the fourth transition state in the aqueous oxidation of the Ge-Si bond of Ge(SiH3)2(OH)-SiH3 (a cluster model of SiGe) by H2O2 with F⁻, 3 further explicit waters, etchant at 1 mol/L, its parts already together, multistep oxidation; at this point: Si-F breaks by ωB97M-V/SMD//B3LYP-D4 -> q_IAO(central Ge) -0.09 e, intrinsic atomic orbital (IAO) charge of the departing silicon 1.01 e